Simulation summary

When orthorhombic Zn3RuY4 (space group Pmmm, no. 47) is calculated with r²SCAN, the D(EF) is 0.73 per eV per atom.
We ran r²SCAN on VAl13 (space group C2/m) and found that its D(EF) is 0.38 per eV per atom.
We ran r²SCAN on V3CrPt12 (space group P4/mmm) and found that its D(EF) is 0.96 per eV per atom.
When orthorhombic AgPd14Ni (space group Amm2, no. 38) is calculated with r²SCAN, the D(EF) is 1.03 per eV per atom.
We ran r²SCAN on BaNi3Ga2 (space group C2/m) and found that its D(EF) is 0.54 per eV per atom.
When monoclinic BiBa6Po2I3 (space group C2/m, no. 12) is calculated with r2SCAN+rVV10, the D(EF) is 0.38 per eV per atom.
We ran r²SCAN on tetragonal AuCu2Y5 (space group I4/mcm, no. 140) and found that its D(EF) is 1.05 per eV per atom.
We ran r²SCAN on cubic InPd3 (space group Pm-3m, no. 221) and found that its D(EF) is 0.75 per eV per atom.
We ran r²SCAN on VNiAl2 (space group P4/mmm) and found that its D(EF) is 0.37 per eV per atom.
When cubic In2Y6N (space group Fm-3m, no. 225) is calculated with r²SCAN, the D(EF) is 0.81 per eV per atom.
We ran r²SCAN on monoclinic NiAsP (space group P21/c, no. 14) and found that its D(EF) is 0.29 per eV per atom.
When tetragonal ordered ScIn0.2Ga0.8 (space group P4/mmm, no. 123) is calculated with r²SCAN, the D(EF) is 0.39 per eV per atom.